Simulation summary

## interstitial Mo inside the layer in free-standing monolayer MoSi2N4
r²SCAN+rVV10 results
remark: the same atoms are lower as another defect; not checked against measurements
E_form (neutral, bcc Mo reference): 8.46 eV

## Cl on N's site beside Cl on N's site in free-standing monolayer h-BN
HSE06 hybrid DFT results
remark: not checked against measurements
formation energy when neutral (from Cl2 gas and N2 gas): 7.94 eV

## Ta on W's site in free-standing monolayer WSe2 (2H) under 4% biaxial tension
rev-vdW-DF2 results
remark: a lower bound, as the guest's own compounds aren't counted; not checked against measurements
E_form of the neutral defect, W-rich, Ta reference: bcc bulk: -0.90 eV
E_form of the neutral defect, Se-rich, Ta reference: bcc bulk: -2.25 eV